DFT results

compound; space group; theory; result
TlAgPbF6; P42nm; DFT-r2SCAN; "effective hole mass parallel to the ab plane 4.5 m_e; hole effective mass along c 41 m_e"
La3Pd8Zn; R3m; DFT-r2SCAN; "real part ε_1 of the complex permittivity for 633 nm light 2.5; absorptive part ε_2 of the complex permittivity for 633 nm light 18"
Sr2CuFeO6; Fm-3m; r²SCAN+U; "nearest-neighbour Fe–O distance 1.88 Å; nearest-neighbour Cu–O distance 1.95 Å; nearest-neighbour Sr–O distance 2.71 Å"
SrCu2Te2; P-3m1; DFT-HSE06; "theoretical minimum direct band gap 2.00 eV; bandgap calculated with spin–orbit coupling (SOC) 1.52 eV; theoretical E_g^dir (with SOC) 1.78 eV"
Sc4NiC2Bi; P-6m2; DFT-r2SCAN; "bismuth electric field gradient (V_zz) -83.0 ×10²¹ V/m²; η of the EFG at Bi 0.00; magnitude of e²qQ/h at the Bi site 847 MHz; highest ν_NQR(Bi) 141 MHz"
SrCaAu2Bi2; P-3m1; DFT-HSE06; theoretical energy gap 0.00 eV
AgTeBr4; Cccm; r²SCAN+rVV10; E_form -0.35 eV per atom
NiCu9Au2; P-1; DFT-r2SCAN; density of states at the Fermi energy 0.28 per eV per atom
La6Ag2C; P21/c; DFT-r2SCAN; "plasma frequency 1.87 eV; rms Fermi velocity ⟨v_F²⟩^(1/2) 2.11 ×10⁵ m/s; ρλ 32.1 ×10⁻¹⁶ Ω m²; minimum plasma energy ħω_p 1.67 eV; ω_p,max 1.96 eV; resistivity scaling figure of merit ρλ for the best axis 29.1 ×10⁻¹⁶ Ω m²"
K3AgCo2Cl8; P-3m1; r²SCAN+U+rVV10; average volume per atom 27.3 Å³ per atom
TaNbPtAu; P4mm; DFT-r2SCAN; E_form -0.37 eV per atom
VFeZn2; I4/mmm; DFT-r2SCAN; "real part ε_1 of the complex permittivity for 633 nm light 3.2; absorptive part ε_2 of the complex permittivity for 633 nm light 20"
PbIn2NpBr8; P2/m; r²SCAN+rVV10; electron band mass 9.00 m_e
BaFe2CmO5; P4/mmm; r²SCAN+U; "nearest-neighbour Fe–O distance 2.00 Å; Cm–O nearest-neighbor distance 2.48 Å; nearest-neighbour Ba–O distance 2.81 Å"
FeCo4Pt5; Pmmm; DFT-r2SCAN; density of states at the Fermi energy 0.64 per eV per atom
LiTlCo2F8; Cmmm; r²SCAN+U; "effective hole mass parallel to a 33 m_e; hole effective mass along c 44 m_e"
RhIrGaAl; P4mm; DFT-r2SCAN; "average Bader charge of Rh -1.31 e; average Bader charge of Ir -1.67 e; average Bader charge of Ga 0.77 e; average Bader charge of Al 2.20 e"
SrPbS2; P4/mmm; r²SCAN+rVV10; VB1–VB2 splitting 1.50 eV
MnPd3Al2; P4/mmm; DFT-r2SCAN; "plasma frequency 5.35 eV; rms Fermi velocity ⟨v_F²⟩^(1/2) 6.85 ×10⁵ m/s; ρλ 12.4 ×10⁻¹⁶ Ω m²; minimum plasma energy ħω_p 3.15 eV; ω_p,max 6.16 eV; resistivity scaling figure of merit ρλ for the best axis 9.40 ×10⁻¹⁶ Ω m²"
Hf4ZnC2P; P-6m2; DFT-r2SCAN; "N(E_F) including spin-orbit coupling 0.44 per eV per atom; cohesion energy calculated with SO coupling 6.43 eV per atom"
SrPt2AlSn; P4/nmm; DFT-r2SCAN; average volume per atom 21.4 Å³ per atom
BaRh2GaAs; I4mm; DFT-r2SCAN; "average Bader charge of Ba 1.31 e; average Bader charge of Rh -0.49 e; average Bader charge of Ga 0.07 e; average Bader charge of As -0.40 e"
CaVF4; I41md; DFT-HSE06; theoretical energy gap 3.43 eV
YPt2Al3; C2/m; DFT-r2SCAN; "average Bader charge of Y 1.81 e; average Bader charge of Pt -3.54 e; average Bader charge of Al 1.76 e"